{"compound": "C12H8Br2N4Ni", "space_group": "P-1, No. 2", "method": "r²SCAN+rVV10", "electron density of states mass [m_e]": 3.2, "effective density of conduction states at 300 K [per cm³]": 1.5e+20, "distance to the next conduction band of its spin [eV]": 0.02, "distance to the conduction bottom of the other spin [eV]": 0.05, "hole mass [m_e]": 1.2, "hole density of states mass [m_e]": 2.2}
{"compound": "TiV5C3", "space_group": "C2/m, No. 12", "method": "r²SCAN", "plasma frequency [eV]": 3.20, "rms Fermi velocity [×10⁵ m/s]": 2.83, "resistivity times mean free path [×10⁻¹⁶ Ω m²]": 14.3, "lowest plasma frequency [eV]": 2.75, "highest plasma frequency [eV]": 3.56, "resistivity times mean free path along best axis [×10⁻¹⁶ Ω m²]": 11.8}
{"compound": "BaCrP2O7", "space_group": "P-1, No. 2", "method": "HSE", "theoretical band gap [eV]": 4.67}
{"compound": "Tl2EuP2S7", "space_group": "P-1, No. 2", "method": "r²SCAN+rVV10", "energy of formation [eV per atom]": -0.80}